r2SCAN+U, by a search for non-collinear orders predicts that hulsite (Fe3O5B) has a net magnetisation with non-collinear spins allowed of 0.50 μB per formula unit.
DFT (r2SCAN) predicts that monoclinic GaSrS3 in #15 has a volumetric mass density of 3.55 g/cm³, a signed distance to the hull of all other phases (positive above) of 85 meV per atom and a crystal binding energy relative to isolated atoms of 4.07 eV atom⁻¹.
DFT (r2SCAN) predicts that NiAu4 in R-3m has a volume of 16.4 Å³/atom.
r2SCAN+rVV10 predicts that 1T-VSe2 has a volumetric mass density of 5.63 g/cm³, a crystal binding energy relative to isolated atoms of 4.29 eV atom⁻¹ and a D(EF) of 0.453 per eV per atom.
DFT (r2SCAN) predicts that tetragonal NiBaC in #95 has a heat of formation of -0.13 eV atom⁻¹.
DFT (r2SCAN) predicts that Ba2FeRh4B4 in Fmmm has a shear elastic modulus of 72 GPa and an E of 183 GPa.
r2SCAN+rVV10 gives monoclinic Cu5ThSb3 in #6 a heat of formation of -0.28 eV atom⁻¹.
the RPA on formation and cohesion (on r2SCAN's orbitals) predicts that rhombohedral CdMgO2 in #166 has a RPA atomization energy per atom of 3.93 eV atom⁻¹ and a formation energy E_f at the RPA level of -2.10 eV atom⁻¹.
DFT (r2SCAN) gives tetragonal Al4Pt5Rh2La in #139 a shear elastic modulus of 59 GPa and an E of 160 GPa.
DFT (r2SCAN) gives AlSnF7 in Cmcm a net magnetic moment μ of 0.00 Bohr magnetons per atom.
r2SCAN+rVV10 predicts that tetragonal Y2Se3 in #137 has a heat of formation of -2.16 eV atom⁻¹.
DFT (PBEsol) predicts that tetragonal Fe2LaSi2 in #139 has a volume of 15.7 Å³/atom.
DFT (r2SCAN) predicts that orthorhombic Cr3Zr2Si5 in #46 has a maximum local moment m_max of 2.69 Bohr magnetons, a magnetization of 0.00 T, an abs(P(EF)) of 0.00 % and an energetic preference for ferromagnetism over the lowest-lying alternative ordering of -70 meV per magnetic atom.
r2SCAN+rVV10 gives monoclinic AgAsSe3 in #14 a heat of formation of -0.06 eV atom⁻¹.
DFT (r2SCAN) predicts that monoclinic ZnCdMgO3 in #8 has a net magnetic moment μ of 0.00 Bohr magnetons per atom.
DFT (r2SCAN) gives hexagonal CaAs in #194 (spin polarisation off) a volumetric mass density of 3.63 g/cm³ and a crystal binding energy relative to isolated atoms of 3.76 eV atom⁻¹.
DFT (r2SCAN) predicts that orthorhombic MoMg3N4 in #31 has a r2SCAN high-frequency relative permittivity of 4.88.
DFT (r2SCAN) predicts that cubic TiSc2S4 in #227 has a maximum local moment m_max of 1.33 Bohr magnetons, a magnetization of 0.00 T and an energetic preference for ferromagnetism over the lowest-lying alternative ordering of -17 meV per magnetic atom.
r2SCAN+rVV10 predicts that ZnAl2SnO6 in Cm (no spin) has a volume of 10.2 Å³/atom.
r2SCAN+rVV10 predicts that the trigonal BiSnCdSr2Na (10-11) surface in #156 (remark: may be polar) has a surface energy per unit area of 0.69 J m-2.
DFT (r2SCAN) predicts that tetragonal Fe2W4Ge in #129 (remark: the magnetic order is undecided) has a net magnetic moment μ of 0.74 Bohr magnetons per atom.
r2SCAN+D4 predicts that monoclinic TiZnBi2O6 in #3 has a net magnetic moment μ of 0.00 Bohr magnetons per atom.
DFT (r2SCAN) predicts that tetragonal TlVH in #139 has a net magnetic moment μ of 0.00 Bohr magnetons per atom.
r2SCAN+U predicts that tetragonal VAl2O4 in #91 has a volume of 9.6 Å³/atom.
PBEsol+DMFT at 600 K with a fixed double counting predicts that orthorhombic Pd2Fe in #65 has a magnetic-ion character at the poorer band edge in DMFT, set to 0 if gapless or if a wide band determines the gap of 0.00 % and an average long-lived magnetic moment of the Fe atoms from DMFT of 2.94 Bohr magnetons.
r2SCAN+rVV10 predicts that TaCo3CuAs4 in R3m has a heat of formation of -0.14 eV atom⁻¹.
r2SCAN+U predicts that orthorhombic Ti3O5 in #36 has a signed distance to the hull of all other phases (positive above) of -8 meV per atom.
r2SCAN+rVV10 predicts that triclinic NiBi2S5 in #2 has a volumetric mass density of 5.67 g/cm³, a signed distance to the hull of all other phases (positive above) of 97 meV per atom and a crystal binding energy relative to isolated atoms of 3.53 eV atom⁻¹.
DFT (r2SCAN) gives tetragonal BiIr5 in #129 a volume of 17.6 Å³/atom.
DFT (r2SCAN) gives cubic InCu3 in #221 a net magnetic moment μ of 0.00 Bohr magnetons per atom.
DFT (r2SCAN) predicts that CoInSn2 in Aea2 has a volume of 21.1 Å³/atom.
DFT (r2SCAN) gives Ta4N in I41md a net magnetic moment μ of 0.00 Bohr magnetons per atom.